DFT results

Within LAK on r2SCAN geometries, an In atom (with a share of the trapped electrons; neighbours O at 2.06, 2.15 and 2.63 Å; nearest metal In at 2.83 Å; 3.51 Å from the defect) at an O vacancy holding one H (charge -1; as H on metal; the missing O was bonded to 2 In, 1 Ga and 1 Zn; nearest metals Ga at 1.8 Å, Zn at 1.9 Å, In at 2.3 Å, In at 3.5 Å and In at 3.6 Å) in amorphous InGaZnO4 (cooled at 270 K/ps) (remark: such values missed their lab check, which had only other elements; a learned potential made the glass; metals trap two of the electrons, and in HSE06 such forms are almost never as stable as charge +1; includes a lasting rearrangement of the glass) is found to have a ¹¹⁵In nuclear quadrupole coupling constant (C_Q) of 429 MHz and a η (EFG) of 0.76.
The reaction AsH3(g) → AsH2* + H* (dissociative adsorption) at the two atoms of one dimer (bare Si and bare Si) on clean Si(001)-2×1, with one Sb atom in the nearest like top site that isn't bonded to the site (2.36 nm² cell) was studied in RPBE//r2SCAN+rVV10 (remark: not checked against measurements), where its binding energy before reaction (negative if bound) equals -0.36 eV and its reaction energy relative to the separated reactants equals -1.91 eV.
Within binary-encounter-Bethe (BEB) theory on Hartree-Fock orbitals with an ωB97M-V threshold, gaseous TiBr4 (name: titanium tetrabromide) (remark: not checked against measurements; Hartree-Fock's electronic state may differ from DFT's) is found to have an ionization rate constant Kiz for Maxwellian electrons at Te = 2 eV of 4.4e-16 m³/s, an ionization rate constant Kiz for Maxwellian electrons at Te = 3 eV of 4e-15 m³/s, an ionization rate constant Kiz for Maxwellian electrons at Te = 5 eV of 2.7e-14 m³/s and an ionization rate constant Kiz for Maxwellian electrons at Te = 10 eV of 1.4e-13 m³/s.
Within r²SCAN, substitutional C (C_Al) in the off-centre configuration in Al3Ru2 (No. 139) (Al 2a site) is found to have a relaxation volume in a 245-site supercell of 0.0 Å^3, a shortest defect–Ru distance of 2.05 angstrom, an off-center displacement of the C defect atom of 1.27 angstrom and a Bader charge of the C defect atom of -1.01 e.